formula & system & functional & remark & ¹⁷O quadrupolar coupling constant C_Q [MHz] & η (EFG) \\
\hline
amorphous InGaZnO4 (cooled at 270 K/ps) & O atom (bonded to 1 In, 2 Ga and 1 Zn at 1.86 to 2.20 Å), defect-free, quenched sample 7 & DFT (r2SCAN) & such values missed their lab check; a learned potential made the glass; the sign means little, as η is near 1 & 1.67 & 0.99 \\